First-principles data

Calculations on dissolved Mg in RuTi (Pm-3m) (rich limits set by the pure elements or spontaneous vacancies, ignoring other compounds) with optB86b-vdW on r2SCAN geometries (remark: the same calculation in r2SCAN missed its lab check; this route is in doubt) yield an equilibrium activation energy of diffusion by Ru vacancies, from its most stable site (Ru-rich) of 9.50 eV and an equilibrium activation energy of diffusion by Ru vacancies, from its most stable site (Ti-rich) of 5.13 eV.
With RPBE on r2SCAN geometries, we obtain for Ge impurity in ruthenium monosilicide (No. 221) (rich limits from the elemental reference phases or the onset of spontaneous vacancy formation, neglecting secondary compound phases) (remark: the same calculation in r2SCAN missed its lab check; may not be converged with the cell's size; this route is in doubt) an equilibrium activation energy of diffusion by Ru vacancies, from its most stable site (Ru-rich) of 7.13 eV and an equilibrium activation energy of diffusion by Ru vacancies, from its most stable site (Si-rich) of 5.71 eV.